Calculations on a kink in the step along [1-11] on the (110) surface of RuAl (space group Pm-3m) (unreconstructed, from the vicinal (10 7 -2) surface with kinks 12.0 Å apart and terraces 8.9 Å wide, the sort of kink that has 0.5 more Al atoms than the crystal and its terraces would have, for the Al atom with 11 neighbours within 3.09 Å) with GGA-PBEsol yield an outward relaxation perpendicular to the vicinal surface relative to the bulk-terminated position of -0.01 Å and a mean signed deviation of bond lengths from their bulk values of -0.1 %. Calculations on a P-for-O substitution in wurtzite ZnO (space group No. 186) (M_tot = 1 μ_B at q = +2, M_tot = 0 μ_B at q = +1) with DD-r2SCAN (remark: one charge is never the lowest (negative U); such values missed their lab check) yield an emission linewidth at 0 K for electron capture by the +2 charge state of 0.36 eV and a luminescence band width at 0 K for capture of a hole by the defect with charge +1 of 0.35 eV. With ωB97M-V/SMD//B3LYP-D4, we obtain for the first intermediate in the aqueous oxidation of the Si-Si bond of Si(OH)3-SiH(SiH3)2 (a cluster model of silicon) by H2O2 (3 further explicit waters, etchant at 1 mol/L, multistep oxidation; at this point: adduct) a Si-Si WBO (bond to leaving group) of 0.84, a net atomic charge of the silicon centre from intrinsic atomic orbitals of 1.54 e and an IAO charge on the leaving Si of -0.09 e. Calculations on the etch step PF3(g) → F (on 1 Si) + PF2 (on 1 N and 1 Si) (PF3 breaking its P-F bond) on clean β-Si3N4(0001) surface (A_cell = 1.50 nm²) with r2SCAN+rVV10 (remark: the saddle covers only a later part of the step; the surface is metastable, as it has a lower form; charges from the smooth valence density) yield a net Bader charge on the atoms originating from the gas at the transition state of 0.00 e.